r²SCAN+U gives lutetium yttrium manganese oxide (LuY₈Mn₇O₂₄) (space group P1̄, No. 2) a bulk modulus of 172 GPa. r2SCAN meta-GGA gives copper molybdenum oxide (Cu₂MoO₄) (space group P4/nbm, No. 125) a bulk modulus of 62 GPa. DFT (PBEsol) predicts that LaSSeY (space group R3m, No. 160) has a bulk modulus of 85 GPa. r2SCAN meta-GGA predicts that Ba3Ga3Ge2TaO14 (space group P321) has a bulk modulus of 98 GPa. r²SCAN+rVV10 predicts that NaLi3Cd2In4S10 (space group P21) has a bulk modulus of 44 GPa. r²SCAN+rVV10 predicts that HIn₂K₅LiNS₅ (space group P1̄, No. 2) has a bulk modulus of 25 GPa. r²SCAN+rVV10 predicts that Mg7Zn8AlOF31 (space group Cm) has a bulk modulus of 115 GPa. r2SCAN meta-GGA predicts that the Mg-Pd compound MgPd₄ (space group P2₁3, No. 198) has a bulk modulus of 143 GPa. r2SCAN meta-GGA gives potassium sodium aluminum oxide (KNa₁₀Al₁₁O₂₂) (space group Cm, No. 8) a bulk modulus of 89 GPa. r2SCAN meta-GGA predicts that tantalum tin oxide (Ta₇SnO) (space group I4̄m2, No. 119) has a bulk modulus of 213 GPa. r2SCAN meta-GGA predicts that Nb₅S₂Se₂ (space group P4₂/n, No. 86) has a bulk modulus of 131 GPa. r2SCAN meta-GGA gives magnesium zirconium nitride (MgZr₂N₃) (space group Immm, No. 71) a bulk modulus of 225 GPa.